Simulation summary

compound & space group & functional & result \\
\hline
Ti$_{2}$P & P$\bar{6}$2m & MS-B86bl & density of states N(E) averaged over approximately E$_{F}$ ± 0.2 eV 1.037 states/eV per atom \\
Cs$_{2}$KRuH$_{6}$ & Fm$\bar{3}$m & DFT (LDA) & density of states N(E) averaged over approximately E$_{F}$ ± 0.2 eV 0.741 states/eV per atom; spin polarization ratio near the Fermi energy -99.97 %; G$_{H}$ 14.85 GPa; polycrystalline Young's modulus (Hill) 37.61 GPa; c$_{11}$ 44.32 GPa; c$_{12}$ 18.03 GPa \\